Simulation summary

With LAK on r²SCAN geometries, we obtain for a hydroxyl's H at interstitial H (charge +1) in amorphous InGaZnO_x (In/Ga/Zn molar ratio 3/1/2) (remark: such values missed their lab check, which had only other elements; a learned potential made the glass; some sites aren't minima in HSE06; some sites include a lasting rearrangement of the glass) a size of the quadrupole coupling C_Q of ²H (mean over the 5 sites where its O is bonded to 3 In) of 0.247 MHz. With HSE06 on r²SCAN geometries, we obtain for an H on metal at an O vacancy holding one H (charge -1; with two electrons trapped on metals) in amorphous InGaZnO4 (cooled at 270 K/ps) (remark: such values missed their lab check, which had only other elements; a learned potential made the glass; most sites may ionize in a larger cell; some sites aren't minima in HSE06; most sites include a lasting rearrangement of the glass; most sites are probably less stable than at charge +1) a size of the quadrupole coupling C_Q of ²H (mean over 22 sites) of 0.068 MHz, a size of the quadrupole coupling C_Q of ²H (lowest of 22 sites) of 0.040 MHz, a size of the quadrupole coupling C_Q of ²H (highest of 22 sites) of 0.103 MHz, a scatter (1σ) of the size of the quadrupole coupling C_Q of ²H (over 22 sites) of 0.019 MHz, a size of the quadrupole coupling C_Q of ²H (mean over the 6 sites where it's bonded to 1 Ga) of 0.077 MHz and a size of the quadrupole coupling C_Q of ²H (mean over the 3 sites where it's bonded to 1 Ga and 1 Zn) of 0.070 MHz. With r2SCAN, we obtain for a hydroxyl's H at interstitial H (charge -1; with two electrons trapped on metals) in amorphous InGaZnO_x (In/Ga/Zn molar ratio 4/2/3) (remark: such values missed their lab check, which had only other elements; a learned potential made the glass; most sites may ionize in a larger cell; some sites include a lasting rearrangement of the glass; most sites are probably less stable than at charge +1) a size of the quadrupole coupling C_Q of ²H (mean over 23 sites) of 0.229 MHz, a size of the quadrupole coupling C_Q of ²H (lowest of 23 sites) of 0.117 MHz, a size of the quadrupole coupling C_Q of ²H (highest of 23 sites) of 0.290 MHz, a scatter (1σ) of the size of the quadrupole coupling C_Q of ²H (over 23 sites) of 0.049 MHz, a size of the quadrupole coupling C_Q of ²H (mean over the 3 sites where its O is bonded to 1 Ga and 1 Zn) of 0.187 MHz and a size of the quadrupole coupling C_Q of ²H (mean over the 4 sites where its O is bonded to 2 In) of 0.229 MHz. Calculations on an H on metal at interstitial H (charge -1) in amorphous InGaZnO_x (In/Ga/Zn molar ratio 1/2/1) with HSE06 on r²SCAN geometries (remark: such values missed their lab check, which had only other elements; a learned potential made the glass; most sites include a lasting rearrangement of the glass; most sites probably have a lower form) yield a size of the quadrupole coupling C_Q of ²H (mean over 15 sites) of 0.060 MHz, a size of the quadrupole coupling C_Q of ²H (lowest of 15 sites) of 0.032 MHz, a size of the quadrupole coupling C_Q of ²H (highest of 15 sites) of 0.081 MHz, a scatter (1σ) of the size of the quadrupole coupling C_Q of ²H (over 15 sites) of 0.014 MHz, a size of the quadrupole coupling C_Q of ²H (mean over the 6 sites where it's bonded to 1 Ga and 1 Zn) of 0.064 MHz and a size of the quadrupole coupling C_Q of ²H (mean over the 4 sites where it's bonded to 1 In and 1 Zn) of 0.055 MHz.